DFT-r2SCAN run on interface between Ti2Cu3 and c-BN(110) finished: interfacial energy = 2.35 J/m^2
DFT-r2SCAN run on interface between Lu3Si5 and Si(110), with Pd segregation finished: interfacial energy = 0.20 J/m^2
DFT-r2SCAN run on ScSn2 on InP(110) finished: interfacial energy = 0.28 J/m^2
DFT-r2SCAN run on TiCu on Ga2AsSb(001) finished: interfacial energy = -0.13 J/m^2
DFT-r2SCAN run on interface between ZrN and AlGaN2(000-1) finished: interfacial energy = 0.80 J/m^2
DFT-r2SCAN run on interface between VSi2 and Si(111), with F segregation finished: interfacial energy = 0.88 J/m^2
DFT-r2SCAN run on interface between VCoSi and 4H-SiC(0001) finished: interfacial energy = 2.66 J/m^2
DFT-r2SCAN run on interface between C49-TiSi2 and Si(100), with Sb segregation finished: interfacial energy = 1.61 J/m^2
DFT-r2SCAN run on ZrSi2 on AlN(000-1) finished: interfacial energy = 1.79 J/m^2
DFT-r2SCAN run on La3In on F-terminated diamond(001) finished: interfacial energy = -3.70 J/m^2
DFT-r2SCAN run on interface between Lu3Si5 and Si(100), with Ga segregation finished: interfacial energy = 0.73 J/m^2
DFT-r2SCAN run on interface between ReB2 and GaAs(110) finished: interfacial energy = 2.68 J/m^2
DFT-r2SCAN run on interface between Mo3S4 and Ge(100) finished: interfacial energy = 0.74 J/m^2
DFT-r2SCAN run on interface between TiAl and GaP(100) finished: interfacial energy = 0.37 J/m^2
DFT-r2SCAN run on interface between Hf2Cu and InGaP2(001) finished: interfacial energy = -0.74 J/m^2
DFT-r2SCAN run on interface between CoSi and Si(111), with Pd segregation finished: interfacial energy = 1.21 J/m^2